Simulation summary

DFT (PBEsol) predicts that hexagonal intermetallic Hf3Ti2In3 (P63/mcm) has an elastic stiffness c33 of 176.6 GPa, an elastic stiffness c44 of 53.84 GPa and a polycrystalline Poisson's ratio ν (Hill average) of 0.302.
r²SCAN+rVV10 predicts that monoclinic YScMn2CSi2 (Cm) has a mean atomic volume of 14.9 Å³/atom.